Calculations on gaseous MnCl(CO)5⁻ (doublet, anion of: pentacarbonylchloromanganese) with ωB97X-D3(BJ) yield a lowest spin population on any one carbonyl ligand from Hirshfeld analysis of 0.00 and a maximum Hirshfeld spin population on a single CO ligand of 0.07.